First-principles data

## GaAlSb2 (P3m1), (11-20) surface, 8.8 Å film
r2SCAN+rVV10 results
valence band maximum below the vacuum level: 5.15 eV

## trigonal Zn₂Mg₂S₃Se (P3m1), (112̄0) surface, 7.9 Å thick film
DFT-PBEsol results
γ_surf: 0.50 J m-2

## orthorhombic MoW₂Si₆ (C222), niobium atom occupying a tungsten lattice site (Nb_W), dopant: Nb, 12.5%
DFT-PBE results
unit cell dimension a: 4.635 Å
lattice constant b: 8.046 Å
unit-cell parameter c: 6.614 Å
average nearest-neighbor distance at the 10-coordinate dopant site: 2.650 Å
volume change per atom: 0.579 %

## Zr2N2ClBr (R3m), sheet, 3 layers
SevenNet-l3i5+D3(BJ) (machine-learned potential) results
energy of cleavage: 0.30 J m-2

## hexagonal ZrN (P6₃/mmc)
DFT-PBEsol results
DOS within ~0.2 eV of E_F: 0.343 states/eV per atom
average Fermi velocity: 5.690 10⁵ m/s

## tetragonal RhLaSi₃ (I4mm), (100) surface, 4.2 Å thick film
DFT-PBEsol results
remark: doubtful
DOS within ~0.2 eV of E_F: 0.708 states/eV per atom

## orthorhombic MoWSe₄ (Pmma)
DFT (LDA) results
remark: doubtful
average electron effective mass: 0.67 mₑ

## Sc6Ga2CN7 (Cm), close pair
DFT-HSE06 results
remark: doubtful: the cells may differ in a second way, such as a distortion that only some of them made, so their differences needn't come from the stated change
calculated largest E_g near the Fermi energy: 1.058 eV
calculated energy gap between occupied and unoccupied states: 1.058 eV